Computed values

HSE06+D3(BJ) predicts that C12H16ZnN2S8 (C2/m) (remark: doubtful: it includes the strain energy of another functional's geometry) has a formation energy of -0.04 eV per atom.